Ca6GeO8 (Fm-3m, No. 225) by r2SCAN meta-GGA → bulk modulus 116 GPa
Fe5RhO9 (P3c1) by r2SCAN with the gap of HSE06, with independent particles → film's extinction coefficient k at 193 nm 1.37, film's refractive index n at 193 nm 1.93
CuLiSb (F-43m, No. 216), (110) surface plane by r2SCAN meta-GGA → work function 4.40 eV
HgZnSe2 (I-42d) by HSE06 hybrid DFT → computed band gap 0.96 eV
GeO16Po7 (C2/c, No. 15) by r2SCAN meta-GGA → volume 14.0 Å³ per atom
MgNiSc2 (F-43m, No. 216) by r2SCAN meta-GGA → bulk modulus 73 GPa
NiRe3 (P6_3/mmc, No. 194), (0001) surface plane, non-spin-polarized by r2SCAN meta-GGA → work function 5.41 eV
white tin (elemental tin), (100) surface plane by r2SCAN meta-GGA → surface energy 0.50 J/m² [measured: Sn (I41/amd): mean surface energy = 0.68 J/m² (polycrystal)]
Cu3TaTe4 (copper tantalum telluride) (P-43m, No. 215), temperature: 600, bands: hse06, carriers: holes, doping: 19 by perturbation theory (r2SCAN) → electronic permittivity, as AMSET was given it 8.4
Ga2InMg (P4/mmm, No. 123), (221) surface plane by r2SCAN meta-GGA → surface energy 0.51 J/m²
(OF2)(SF6) (Cm) by HSE06 hybrid DFT → computed least direct gap 6.32 eV
AlHV3 (P4_2/mnm, No. 136) by r2SCAN meta-GGA → shear modulus 69 GPa, Young's modulus 183 GPa
AgCuSiTe4Zn (Pc, No. 7) by r2SCAN meta-GGA → energy of formation -0.22 eV per atom
CsI6Ta (C2/c, No. 15) by r2SCAN+rVV10 → volume 40.5 Å³ per atom
Sb2Se5Sn2 (P-3m1, No. 164), temperature: 900, bands: hse06, carriers: holes, doping: 19 by r2SCAN's bands fitted to HSE06's (with spin-orbit coupling) → band gap of the bands used, in HSE06 with spin-orbit coupling 0.41 eV
Al4Na2O7 (P-3, No. 147) by DFT (PBEsol) → net moment 0.00 μB per atom